crystal	symmetry	system	theory	first-shell Cd bond distance (max.) [Å]	dilatation ΔV/V [%]
MgZnCd5Te7	Cm, no. 8	at 3 GPa	hybrid DFT (HSE06)	2.785	-6.278